Simulation summary

## RhCl(CO)* dissociation to Rh(CO)* + Cl* at the (100) surface of rhodium
rev-vdW-DF2 results
remark: this method puts whole depositions too far uphill
reaction energy (each species adsorbed separately): -0.02 eV

## SiBr3Cl* dissociation to SiBr2Cl* + Br* over the hexagonal MoSi2(10-11) surface with Si termination
optB88-vdW//rev-vdW-DF2 results
remark: not checked against measurements; the surface itself rearranges
reaction energy (each species adsorbed separately): -0.98 eV

## dissociation step *CNH2 → *NH2 + *C on the Al-terminated (10-11) facet of Ni2Al3
rev-vdW-DF2 results
remark: not checked against measurements
reaction energy (each species adsorbed separately): -1.54 eV

## β-Si3N4(0001) terminated with 6.0 NH2 and 6.0 NH groups per nm², reaction Al-N-H* + AlMe3 → Al-N-AlMe2* + CH4 (next cycle's ligand exchange; following N-H* + AlMe3 → N-AlMe2* + CH4 and then N-AlMe2* + NH3 → N-AlMe(NH2)* + CH4 and then N-AlMe(NH2)* + NH3 → N-Al(NH2)2* + CH4; the grafted Al is bonded to one N and two NH2 of the surface), 1.50 nm² cell
r2SCAN+rVV10 results
remark: not checked against measurements; other bonds change too
reaction energy (from the separated reactants to the separated products): -2.31 eV
reaction energy (from the separated reactants to the adsorbed products, before desorption): -2.50 eV
desorption energy of the gaseous product: 0.19 eV